## hexagonal cesium hafnium iodide CsHfI3 (space group P6_3/mmc)
DFT-HSE06 results
remark: doubtful: it includes the strain energy of another functional's geometry
enthalpy of formation: -1.09 eV/atom

## Ca2ScAg4Ge3 (space group P-4m2)
MACE-MPA-0 (machine-learned potential) results
enthalpy of formation: -0.33 eV/atom

## Nd2FeCoO6 (space group P4/mmm)
DFT-PBEsol results
enthalpy of formation: -2.31 eV/atom

## orthorhombic Ta-Rh compound Ta3Rh (space group Cmcm)
DFT-HSE06 results
enthalpy of formation: -0.29 eV/atom

## rhombohedral RbSbSeTe (space group R3m)
PET-OMAD-S (machine-learned potential) results
enthalpy of formation: -0.58 eV/atom

## triclinic platinum nickel palladium telluride Pt2NiPdTe8 (space group P-1)
DFT-r2SCAN results
remark: doubtful: it includes the strain energy of another functional's geometry
enthalpy of formation: -0.35 eV/atom

## tetragonal ordered TaPtAl0.5In0.5 (space group P-4m2)
MS1 results
enthalpy of formation: -0.62 eV/atom

## cubic Sc-Pd-Cd compound ScPd2Cd (space group Fm-3m)
SevenNet-l3i5 (machine-learned potential) results
enthalpy of formation: -0.73 eV/atom

## tetragonal ordered K0.75Rb0.25Cl2F (space group I4/mmm)
vdW-DF2 results
remark: doubtful: it includes the strain energy of another functional's geometry
enthalpy of formation: -1.82 eV/atom

## monoclinic Ba-Bi compound BaBi2 (space group C2/m)
DFT-HSE06 results
enthalpy of formation: -0.68 eV/atom

## orthorhombic zirconium gallium carbide Zr3GaC (space group Cmcm)
TM results
remark: doubtful: it includes the strain energy of another functional's geometry
enthalpy of formation: -0.79 eV/atom

## monoclinic AlInTeS2 (space group Cm)
PET-OMat-S+D3(BJ) (machine-learned potential) results
enthalpy of formation: -0.66 eV/atom

## trigonal TiHf2SiC4 (space group P3m1), ordered P3m1 structure with 10% unlike-atom pairs
DFT-r2SCAN results
enthalpy of formation: -0.36 eV/atom

## Rh2CuNiAl2 (space group Cmmm)
DFT-r2SCAN results
enthalpy of formation: -0.30 eV/atom

## monoclinic vanadium tantalum carbide VTa5C6 (space group C2/m)
DFT-r2SCAN results
enthalpy of formation: -0.69 eV/atom

## GeSnC (space group I-4m2)
DFT-PBEsol results
enthalpy of formation: 0.66 eV/atom